Computed values

Q: What does DFT (r2SCAN) give for Cu2AgO4 (P2_1)?
A: The volume is 11.0 Å³/atom.

Task: estimate the DFT (r2SCAN) result for GdSiS3 (P21/c).
Answer: volume 21.7 Å³/atom

Task: estimate the DFT (r2SCAN) result for GeSi3H2Cl2 (Pm).
Answer: volume 21.8 Å³/atom

Task: estimate the r2SCAN+rVV10 result for anti-Ruddlesden–Popper Ca4As2O.
Answer: volume 22.3 Å³/atom